| Crystal | Space group | Theory | Result |
|---|---|---|---|
| Y₃VO₇ | No. 20 | HSE06 | theoretical smallest direct band-gap energy Eg,dir 3.03 eV; theoretical Eg^SOC 2.93 eV |
| Ba₂CuGe₃ | No. 69 | r2SCAN | solar absorptance αs (opaque) 57 %; visible light transmission (VLT) through a 10 nm film 33 %; hyperbolic bandwidth 0.00 eV; average imaginary part of the interband relative permittivity (800–2500 nm) 18 |
| Na₃LaCe₂Se₆ | No. 12 | r2SCAN+rVV10 | density-of-states mass of conduction electrons 7.4 m_0; effective density of states for electrons at T = 300 K 5e+20 cm^-3; energy of the next same-spin conduction band above the lowest conduction band 0.00 eV; m*_DOS,h 33 m_0; VB effective density of states at 300 K 4.8e+21 cm^-3; energy separation to the next valence band of the same spin 1.52 eV |
| MgVB₁₄ | No. 74 | r2SCAN | stiffness matrix element C44 146 GPa; stiffness matrix element C55 231 GPa; stiffness matrix element C66 179 GPa |